Relaxed structures from a DFT study of Ir on Ga's site in GaN (P63mc)

They can include metastable forms, forms that only their symmetry keeps from distorting, and reference structures, such as a clean host or a free molecule. Many lattices were held, and may come from another functional. Learned potentials proposed many of the starting structures, and made any amorphous part.

A supercell with the defect (77 Ga, 1 Ir and 78 N atoms, net moment 2 μB), relaxed in HSE06:
156
Lattice="11.1438 -2.7574 5.1846 -1.592 -8.2721 10.3692 6.3679 -5.5148 -10.3692" pbc="T T T"
N 7.964 -6.447 -8.412
Ga 6.366 -7.354 -7.777
N 6.365 -7.352 -5.825
N 9.541 -7.355 -5.823
N 12.698 -7.355 -5.824
N 4.774 -4.598 -5.828
Ga 6.375 -9.189 -5.19
Ga 4.773 -6.436 -5.185
Ga 7.954 -6.434 -5.186
Ga 11.123 -6.432 -5.181
N 6.381 -9.185 -3.241
N 9.556 -9.188 -3.232
N 12.734 -9.191 -3.231
N 15.911 -9.205 -3.226
N 4.775 -6.436 -3.232
N 7.961 -6.43 -3.233
N 11.139 -6.431 -3.228
N 3.185 -3.68 -3.233
N 6.367 -3.678 -3.236
Ga 4.778 -10.076 -2.603
Ga 7.965 -10.107 -2.594
Ga 11.144 -10.111 -2.593
Ga 14.32 -10.117 -2.591
Ga 9.55 -7.351 -2.591
Ga 12.726 -7.355 -2.588
Ga 15.899 -7.369 -2.598
Ga 6.371 -7.349 -2.592
Ga 4.777 -4.598 -2.594
Ga 7.96 -4.593 -2.594
N 4.777 -9.982 -0.676
N 6.517 -12.922 -0.647
N 7.972 -10.103 -0.641
N 11.149 -10.108 -0.639
N 14.326 -10.11 -0.639
N 12.734 -7.351 -0.635
N 3.171 -7.33 -0.639
N 6.383 -7.333 -0.641
N 9.557 -7.347 -0.638
N 4.783 -4.6 -0.641
N 7.965 -4.588 -0.64
N 11.146 -4.592 -0.636
N 3.201 -1.859 -0.64
Ir 4.775 -12.024 -0.066
Ga 8.018 -11.932 0.011
Ga 11.164 -11.946 0.001
Ga 14.33 -11.947 -0.004
Ga 6.382 -9.175 -0.005
Ga 9.56 -9.183 0
Ga 12.737 -9.189 0.002
Ga 4.779 -6.437 -0.005
Ga 7.967 -6.424 0
Ga 11.145 -6.43 0.003
Ga 14.327 -6.434 -0.001
Ga 3.192 -3.687 -0.001
Ga 6.37 -3.677 -0.001
Ga 1.609 -0.944 0.009
N 14.318 -11.941 1.945
N 3.179 -9.193 1.95
N 6.371 -9.194 1.95
N 9.548 -14.705 1.952
N 4.774 -11.979 1.952
N 7.971 -11.947 1.96
N 11.145 -11.944 1.955
N 9.552 -9.189 1.954
N 12.732 -9.187 1.954
N 1.588 -6.435 1.957
N 4.777 -6.438 1.951
N 7.96 -6.436 1.954
N 11.143 -6.429 1.956
N 3.187 -3.683 1.953
N 6.368 -3.677 1.954
N 9.548 -3.68 1.955
Ga 6.386 -12.884 2.586
Ga 9.559 -12.869 2.597
Ga 12.734 -12.863 2.594
Ga 4.775 -10.11 2.568
Ga 7.961 -10.109 2.594
Ga 11.143 -10.107 2.594
Ga 14.323 -10.105 2.594
Ga 3.184 -7.354 2.588
Ga 6.368 -7.356 2.59
Ga 9.552 -7.351 2.594
Ga 12.735 -7.35 2.593
Ga 1.593 -4.596 2.59
Ga 4.777 -4.6 2.591
Ga 7.956 -4.601 2.596
Ga 11.144 -4.591 2.596
Ga 3.187 -1.846 2.593
Ga 6.359 -1.838 2.593
N 14.178 -15.679 4.54
N 6.368 -12.868 4.541
N 12.725 -12.859 4.547
N 1.592 -10.111 4.547
N 4.774 -10.12 4.529
N 7.959 -10.109 4.547
N 11.138 -10.104 4.548
N 3.186 -7.357 4.542
N 6.363 -7.363 4.544
N 9.551 -7.353 4.548
N 12.732 -7.346 4.548
N 1.595 -4.596 4.542
N 4.772 -4.6 4.545
N 7.943 -4.618 4.548
N 11.142 -4.59 4.549
N 9.548 -12.866 4.551
Ga 12.678 -14.689 5.197
Ga 4.774 -11.953 5.179
Ga 7.957 -11.946 5.185
Ga 11.137 -11.94 5.187
Ga 14.316 -11.931 5.181
Ga 3.186 -9.195 5.178
Ga 6.363 -9.199 5.18
Ga 9.549 -9.189 5.187
Ga 12.728 -9.182 5.186
Ga 1.599 -6.432 5.178
Ga 4.776 -6.437 5.181
Ga 7.952 -6.447 5.186
Ga 11.141 -6.432 5.186
Ga 3.184 -3.678 5.184
Ga 6.362 -3.678 5.183
Ga 9.534 -3.701 5.195
N 12.722 -14.705 7.146
N 7.959 -11.946 7.14
N 11.142 -11.945 7.143
N 3.187 -9.193 7.134
N 6.367 -9.196 7.136
N 9.551 -9.191 7.143
N 1.608 -6.428 7.13
N 4.782 -6.433 7.134
N 7.96 -6.441 7.141
N 11.142 -6.436 7.141
Ga 9.55 -12.866 7.778
Ga 12.734 -12.866 7.778
Ga 1.598 -10.116 7.777
Ga 4.776 -10.114 7.775
Ga 7.96 -10.109 7.782
Ga 11.141 -10.108 7.784
Ga 0.036 -7.361 7.768
Ga 3.196 -7.354 7.775
Ga 6.368 -7.357 7.773
Ga 9.552 -7.356 7.783
N 4.78 -10.113 9.728
N 7.965 -10.106 9.741
N 11.143 -10.108 9.743
N 3.222 -7.355 9.728
N 6.379 -7.354 9.726
N 9.557 -7.356 9.742
Ga 11.146 -11.95 10.37
Ga 7.962 -11.947 10.37
Ga 3.188 -9.192 10.366
Ga 6.365 -9.189 10.364
Ga 9.554 -9.191 10.389
N 11.148 -11.954 12.323
N 6.354 -9.184 12.316
N 9.553 -9.193 12.375
Ga 7.926 -10.117 12.954

A supercell with the defect (77 Ga, 1 Ir and 78 N atoms), relaxed in HSE06:
156
Lattice="11.1438 -2.7574 5.1846 -1.592 -8.2721 10.3692 6.3679 -5.5148 -10.3692" pbc="T T T"
N 7.962 -6.459 -8.407
Ga 6.369 -7.363 -7.77
N 9.561 -7.354 -5.82
N 12.759 -7.351 -5.82
N 6.372 -7.349 -5.822
N 4.782 -4.594 -5.846
Ga 6.378 -9.183 -5.198
Ga 9.557 -9.19 -5.183
Ga 4.778 -6.43 -5.193
Ga 7.966 -6.428 -5.194
Ga 11.157 -6.436 -5.186
N 6.388 -9.169 -3.25
N 9.552 -9.191 -3.229
N 12.736 -9.192 -3.231
N 15.92 -9.214 -3.222
N 4.776 -6.43 -3.235
N 7.968 -6.423 -3.239
N 11.148 -6.434 -3.233
N 3.185 -3.678 -3.238
N 6.368 -3.674 -3.238
Ga 4.775 -10.047 -2.673
Ga 7.96 -10.109 -2.593
Ga 11.144 -10.11 -2.593
Ga 14.324 -10.115 -2.593
Ga 12.74 -7.353 -2.597
Ga 15.926 -7.365 -2.629
Ga 6.376 -7.334 -2.594
Ga 9.554 -7.349 -2.596
Ga 4.777 -4.592 -2.595
Ga 7.962 -4.588 -2.596
N 4.776 -9.762 -0.728
N 6.324 -12.934 -0.605
N 7.965 -10.108 -0.639
N 11.147 -10.111 -0.639
N 14.327 -10.104 -0.642
N 12.739 -7.351 -0.643
N 3.157 -7.299 -0.639
N 6.4 -7.296 -0.641
N 9.558 -7.35 -0.64
N 4.782 -4.588 -0.641
N 7.971 -4.571 -0.641
N 11.145 -4.593 -0.641
N 3.186 -1.847 -0.639
Ir 4.777 -11.613 -0.158
Ga 7.918 -11.955 0.004
Ga 11.129 -11.95 -0.002
Ga 14.312 -11.94 -0.017
Ga 9.561 -9.191 -0.002
Ga 12.736 -9.188 -0.002
Ga 6.437 -9.116 0.023
Ga 4.778 -6.426 -0.003
Ga 7.983 -6.401 0.003
Ga 11.149 -6.432 -0.003
Ga 14.334 -6.436 -0.01
Ga 3.186 -3.68 -0.001
Ga 6.371 -3.67 0
Ga 1.573 -0.959 0.015
N 4.776 -11.963 1.889
N 14.306 -11.927 1.932
N 11.142 -6.437 1.95
N 9.555 -14.71 1.955
N 7.957 -11.951 1.952
N 11.139 -11.95 1.953
N 3.176 -9.176 1.964
N 6.374 -9.176 1.962
N 9.549 -9.193 1.952
N 12.728 -9.186 1.95
N 1.586 -6.433 1.959
N 4.776 -6.432 1.955
N 7.965 -6.428 1.957
N 3.186 -3.683 1.954
N 6.373 -3.675 1.956
N 9.558 -3.677 1.955
Ga 6.361 -12.882 2.554
Ga 9.547 -12.87 2.588
Ga 12.733 -12.865 2.589
Ga 4.775 -10.117 2.562
Ga 7.959 -10.115 2.593
Ga 11.142 -10.11 2.591
Ga 14.321 -10.094 2.592
Ga 9.552 -7.356 2.593
Ga 3.183 -7.34 2.603
Ga 6.369 -7.34 2.601
Ga 12.734 -7.35 2.589
Ga 1.594 -4.598 2.595
Ga 4.78 -4.594 2.593
Ga 7.965 -4.593 2.598
Ga 11.144 -4.605 2.597
Ga 3.19 -1.846 2.596
Ga 6.374 -1.837 2.595
N 6.361 -12.866 4.521
N 9.546 -12.871 4.543
N 12.729 -12.864 4.544
N 1.591 -10.109 4.546
N 4.773 -10.114 4.527
N 7.954 -10.114 4.545
N 11.137 -10.111 4.547
N 9.544 -7.365 4.548
N 12.731 -7.344 4.544
N 1.598 -4.598 4.549
N 4.781 -4.593 4.548
N 11.141 -4.634 4.547
N 14.371 -15.687 4.58
N 6.362 -7.353 4.552
N 3.181 -7.348 4.555
N 7.961 -4.605 4.551
Ga 12.776 -14.71 5.189
Ga 7.951 -11.953 5.174
Ga 11.131 -11.952 5.183
Ga 4.775 -11.949 5.174
Ga 14.259 -11.875 5.209
Ga 3.185 -9.192 5.179
Ga 6.361 -9.196 5.177
Ga 9.543 -9.199 5.186
Ga 12.715 -9.168 5.188
Ga 11.136 -6.452 5.19
Ga 1.587 -6.434 5.194
Ga 4.774 -6.431 5.189
Ga 7.956 -6.441 5.188
Ga 6.377 -3.676 5.185
Ga 9.571 -3.712 5.2
N 12.739 -14.706 7.137
N 7.96 -11.947 7.131
N 11.143 -11.949 7.138
N 3.182 -9.192 7.136
N 6.363 -9.194 7.133
N 9.549 -9.194 7.141
N 4.769 -6.434 7.142
N 7.955 -6.441 7.144
N 11.141 -6.445 7.146
N 1.578 -6.437 7.152
Ga 9.55 -12.867 7.774
Ga 12.734 -12.87 7.779
Ga 1.591 -10.114 7.776
Ga 4.773 -10.11 7.777
Ga 7.956 -10.111 7.774
Ga 11.141 -10.112 7.78
Ga -0.01 -7.367 7.798
Ga 3.176 -7.354 7.78
Ga 6.36 -7.358 7.774
Ga 9.548 -7.358 7.781
N 4.776 -10.103 9.732
N 7.963 -10.102 9.732
N 11.142 -10.109 9.737
N 3.161 -7.351 9.733
N 6.356 -7.354 9.729
N 9.55 -7.348 9.74
Ga 11.144 -11.95 10.371
Ga 7.968 -11.938 10.371
Ga 3.177 -9.192 10.369
Ga 6.369 -9.19 10.375
Ga 9.552 -9.188 10.371
N 11.14 -11.954 12.324
N 6.38 -9.193 12.334
N 9.552 -9.174 12.343
Ga 7.969 -10.12 12.983
